1. CH<sub>3</sub>CH<sub>2</sub>CHCH<sub>2</sub> adsorbed on the Mo(110) surface: detailed balance with unit sticking on RPBE//rev-vdW-DF2 (remark: the same calculation in rev-vdW-DF2 missed its lab check on binding energies) log10 of the thermal desorption rate constant k<sub>des</sub> in s⁻¹ at 200 °C 11.0, log10 of the thermal desorption rate constant k<sub>des</sub> in s⁻¹ at 300 °C 12.2, log10 of the thermal desorption rate constant k<sub>des</sub> in s⁻¹ at 400 °C 13.1
2. low-density non-crystalline InGaZnO<sub>4</sub> (mass density 5.24 g/cm³), O atom (bonded to 2 In and 1 Ga; 3.50 Å from the defect) at an O vacancy (charge 0; the missing O was bonded to 3 In and 1 Zn; nearest metals In at 1.5 Å, In at 2.0 Å, Zn at 2.8 Å, In at 2.8 Å and In at 3.3 Å): HSE06 on r2SCAN geometries (remark: such values missed their lab check; a learned potential made the glass) nuclear quadrupole coupling constant C_Q of ¹⁷O 5.60 MHz
3. thermal ALD of Ir on Ir(111) using sequential exposures to Ir(acac)(CO)<sub>2</sub>, O<sub>2</sub> and H<sub>2</sub>, doses: 10 Pa for 2 s then 100 Pa for 10 s then 100 Pa for 10 s, with 5 s purges, acac: acetylacetonate: a mean-field microkinetic model on optB88-vdW//rev-vdW-DF2 (worse than guessing on published processes) (remark: this model missed its lab check; the model has no sink for the precursor's carbon, so any that stays limits growth; unlimited, CVD-like growth from an endless supply of gas, with solid C favoured; the outcome rests on a by-product's vapour pressure, which is very unsure) net Ir GPC at 400 °C 7.5 atoms/nm²
4. bare Ru(0001), S atom (bonded to 3 Ru of the surface) of adsorbed atomic S, coverage 0.99 per nm²: PBEsol ΔSCF on r2SCAN+rVV10 geometries (remark: not checked against measurements) S 2p3/2 chemical shift from sulfur bonded to 2 H in the free H<sub>2</sub>S molecule, vacuum-referenced by adding the adsorbate-free surface's work function -3.33 eV
5. amorphous Ga-Zn mixed oxide with a molar Ga-to-Zn ratio of 5:1, O atom (bonded to 3 Ga; to 4 Ga without the defect; 2.88 Å from the defect) at an O vacancy holding one H (charge -1; as H on metal; the missing O was bonded to 2 Ga and 2 Zn; nearest metals Ga at 1.4 Å, Ga at 1.7 Å, Ga at 2.1 Å, Ga at 3.0 Å and Ga at 3.6 Å): LAK on r2SCAN geometries (remark: such values missed their lab check; a learned potential made the glass; metals trap two of the electrons, and in HSE06 such forms are almost never as stable as charge +1) nuclear quadrupole coupling constant C_Q of ¹⁷O 4.38 MHz
6. p(2×2) asymmetric-dimer structure of clean Si(100), reaction SiHCl3 → SiHCl2* + Cl*, in-plane cell area 1.18 nm², pressure of the gas 10 Pa: transition-state theory on rev-vdW-DF2//r2SCAN+rVV10 (remark: this method missed its lab check on sticking probabilities; a lower path may exist) log10 of the site-normalized net reaction rate in s⁻¹ at 150 °C, with competing channels neglected 1.9, log10 of the site-normalized net reaction rate in s⁻¹ at 250 °C, with competing channels neglected 1.6, log10 of the site-normalized net reaction rate in s⁻¹ at 350 °C, with competing channels neglected 1.3, log10 of the site-normalized net reaction rate in s⁻¹ at 450 °C, with competing channels neglected 1.2
7. La substituting for Hf in a stack of amorphous HfO<sub>2</sub> sandwiched between W(110) electrodes, with 6.2 nm⁻² of excess O, 2.7 Å from the outermost electrode plane at interface 1, site bonded to 7 O, 8.8×10¹³ cm⁻²: HSE06 (remark: one site in one model) number of electrons transferred from the defect to the electrode (Bader) -0.13, Bader partial charge of La 2.13 e
8. OH-terminated amorphous Al<sub>2</sub>O<sub>3</sub> (7.2 OH nm⁻²), reaction Mo(CO)6 → Mo(CO)5* + CO at a full inhibitor layer of 2,2,6,6-tetramethyl-3,5-heptanedione (enol) (bound by Hthd + OH* → C11H19O2* + H2O; 1.8 per nm²), 1.11 nm² periodic slab model: r2SCAN+rVV10 (remark: not checked against measurements; a structure isn't fully relaxed; from a constrained structure, not a true saddle; one patch of a glass that a learned potential made; the slab has a lower form) E<sub>TS</sub> − E(separated reactants) 4.27 eV, activation barrier relative to the adsorbed state 4.68 eV
9. clean W(110) surface, Mo atom (bonded to 5 Cl, and to 2 W of the surface) of intact adsorbed MoCl5, adsorbed at a surface density of 0.88 × 10¹⁴ per cm²: RPBE ΔSCF on r2SCAN+rVV10 geometries (remark: not checked against measurements; may be in another magnetic state; at best metastable, as a reacted form is lower; less sure for a transition metal in a compound) Mo 3d5/2 chemical shift ΔE<sub>B</sub> referenced to Mo with 6 C neighbours in hexacarbonylmolybdenum vapour after adding the work function of the surface without the adsorbate -2.12 eV
10. ZrCl<sub>4</sub> adsorbate on the clean (0001) surface of titanium, coverage 0.84 per nm², reacted: split into ZrCl2 (on Ti) and 2 × Cl (on Ti), 2 Zr-Cl bonds opened: r2SCAN+rVV10 (remark: this method missed its lab check; the slab's magnetism is unchecked; the slab's magnetism is probably much exaggerated; other products may be lower) reactive chemisorption energy, gas-phase reference (negative = exothermic) -5.33 eV
11. gas-phase dissociative ionization e⁻ + GaCl2(dmae) → GaCl2⁺ + dmae + 2 e⁻, dmae: 2-dimethylaminoethoxo: PBE0-D3(BJ)//ωB97X-D3(BJ) (remark: not checked against measurements) thermochemical threshold E<sub>th</sub>(0 K) 12.68 eV
12. wz-AlN with a cation-site Sc concentration of 4.17%, relaxed lattice parameters and positions (zero stress), one Al<sub>46</sub>Sc<sub>2</sub>N<sub>48</sub> SQS, no configurational averaging: r2SCAN+rVV10 effective coordination number of Al 4.0, mean bond length around Al 1.892 Å, effective coordination number of Sc 4.0, mean bond length around Sc 2.049 Å, effective coordination number of N 4.0, mean bond length around N 1.895 Å